DFT results

r2SCAN meta-GGA gives a (001) slab of tetragonal Cu₂Lu₂Sn (#127) a surface formation energy of 1.50 J/m².
r2SCAN meta-GGA gives a (201̄) slab of X2-LSO (#15) a surface formation energy of 1.19 J/m².
r2SCAN+rVV10 predicts that a (331̄) slab of monoclinic HgMg₂Te₃ (#9) has a surface formation energy of 0.39 J/m².
r2SCAN meta-GGA predicts that the (10-2) surface of Ca3WO6 (P21/c) (remark: perhaps lowered by a distortion) has a surface formation energy of 1.14 J/m².
r2SCAN+rVV10 gives a (101̄3) slab of hexagonal MgOSc₂ (#194) a surface formation energy of 1.23 J/m².
r2SCAN+rVV10 predicts that a (101̄1) slab of rhombohedral In₄P₄SZn (#160) has a surface formation energy of 1.01 J/m².
r2SCAN meta-GGA predicts that a (100) slab of cubic TcTlZr₂ (#225) has a surface formation energy of 1.15 J/m².
r2SCAN+rVV10 gives the (023) surface of Y4HgSe2 (Cmcm) a surface formation energy of 1.05 J/m².
r2SCAN meta-GGA predicts that the (11-22) surface of RbHgAs (P63/mmc) has a surface formation energy of 0.33 J/m².
r2SCAN+rVV10 gives the (110) surface of sulvanite Cu3NbTe4 (P-43m) a surface formation energy of 0.72 J/m².
r2SCAN meta-GGA predicts that a (0001) slab of trigonal O₂₅P₆Sr₁₀ (#143) (remark: may be polar) has a surface formation energy of 0.73 J/m².
r2SCAN meta-GGA predicts that a (010) slab of orthorhombic InZn₂Zr₂ (#65) has a surface formation energy of 1.63 J/m².